Simulation summary

An O atom (bonded to 2 Ga and 1 Zn; 3.84 Å from the defect) at an O vacancy holding one H (charge -1; as H on metal; the missing O was bonded to 2 Ga and 1 Zn; nearest metals Ga at 1.7 Å, Ga at 1.8 Å, Zn at 3.1 Å, Zn at 3.3 Å and In at 3.4 Å) in low-density a-InGaZnO4 model with ρ = 5.24 g·cm⁻³ was studied in r²SCAN (remark: not checked against measurements; a learned potential made the glass; metals trap two of the electrons, and in HSE06 such forms are almost never as stable as charge +1; without the cell's charged background, about 0.2 eV higher per unit of positive charge; with the core hole its sign may differ), where its initial-state O 1s binding-energy shift (relative to its element's mean in the defect-free film) equals 0.15 eV and its initial-state O 1s binding-energy shift (relative to the same atom without the defect) equals -0.01 eV.